crystal	system	theory	remark	result
La2Hf2O7 in non-crystalline form	reaction Hf-O + H2O → Hf-OH + H-O of one molecule with one Hf-O bond, at one 2.03 Å bond chosen for a low-energy saddle point, where the Hf under attack has 6 O neighbours and the leaving O has 1 Hf and 3 La, its other bonds lying at 87°, 95° and 96° to this one	PBE0-D3(BJ) on r2SCAN+rVV10 geometries	a learned potential made the glass	calculated supercell bandgap at the Γ point prior to insertion of the molecule 6.05 eV
LaAlO3 in non-crystalline form	reaction La-O + H2 → La-H + H-O of one molecule with one La-O bond, one bond selected for low product energy, r = 2.22 Å, CN(attacked La) = 6 O, CN(leaving O) = 3 La, angles to the bond at the leaving atom 118° and 127°	PBE0-D3(BJ) on r2SCAN+rVV10 geometries	a learned potential made the glass	calculated supercell bandgap at the Γ point prior to insertion of the molecule 6.00 eV; calculated supercell band gap at Γ with the unreacted molecule nearby 6.12 eV
InGaZnO4 in non-crystalline form	reaction In-O + H2S → In-SH + H-O of one molecule with one In-O bond, at one 2.07 Å bond picked for a low transition state and for a low product, with the attacked In bonded to 5 O, and the leaving O to 1 Zn, 2 Ga and 1 In at angles of 93°, 117° and 129° to the bond	PBE0-D3(BJ) on r2SCAN+rVV10 geometries	a learned potential made the glass; the molecule splits at another bond first; the attacked bond doesn't fully break	calculated band gap E_g of the simulation cell (Γ point, product) 3.03 eV
HfAl2O5 in non-crystalline form	reaction Al-O + HCl → Al-Cl + H-O of one molecule with one Al-O bond, attack at the Al of one AlO4 unit, 1.85 Å bond taken as typical, leaving O shared by 3 Al at 119° and 121° to this bond	PBE0-D3(BJ) on r2SCAN+rVV10 geometries	a learned potential made the glass; the molecule falls apart with no barrier	calculated band gap E_g of the simulation cell (Γ point, product) 6.35 eV